Al2Rh2Ni3Ag (space group P-4m2) by MACE-MPA-0 (machine-learned potential) (remark: doubtful: the cell and its end members may not have kept one structure) → excess enthalpy over a mechanical mixture of P-4m2 Al4Ni3Ag and P-4m2 Rh4Ni3Ag -240.8 meV per atom